Simulation summary

Formula & Space group & System & Functional & Result \\
\hline
titanium zinc nitride (Ti4ZnN2) & P63/mmc, hexagonal & (0001) surface plane & r2SCAN & adsorption energy of whole NH3 in r2SCAN -0.88 eV \\
intermetallic Ru3Rh2 & P21/m, monoclinic & - & r2SCAN & formation energy 0.05 eV per atom \\
Y3Sb2Te & Immm, orthorhombic & - & r2SCAN+rVV10 & density 6.01 g/cm³; energy above competing phases -7 meV/atom; cohesive energy 5.03 eV/atom; states at Fermi level 0.30 per eV per atom \\
bismuth scandium telluride (BiSc4Te3) & I4/mmm, tetragonal & - & r2SCAN & elongation of the equilibrium shape 1; flatness of the equilibrium shape 1.17; share of the equilibrium shape on its main form of face 63 %; mean surface energy of the equilibrium shape 0.40 J/m²; formation energy of a 5 nm particle -1.071 eV per atom; sphericity of the equilibrium shape 0.80 \\
CrP2O7 & P21, monoclinic & - & r2SCAN+U & net magnetic moment 0.20 μB per atom \\
Co2InGe & Fm-3m & - & r2SCAN & net magnetic moment 0.42 μB per atom \\
Ca6Pt5 & Immm & (001) surface & r2SCAN & surface energy 0.78 J/m² \\
intermetallic V6Fe7 & R-3m, rhombohedral & - & r2SCAN & bulk modulus 156 GPa \\